Ni10Cu8O(0001) surface (P-3m1, no. 164) / r²SCAN / surface energy per unit area 0.75 J/m2
W24N47Cl(021) surface (C2, no. 5) / r²SCAN / surface energy per unit area 1.38 J/m2
Hf3Pt2CuIn2Sb(001) surface (I-4m2, no. 119) / r²SCAN / surface energy per unit area 1.96 J/m2
Sc3Rh5B2(311) surface (P4/mbm, no. 127) / r²SCAN / surface energy per unit area 2.10 J/m2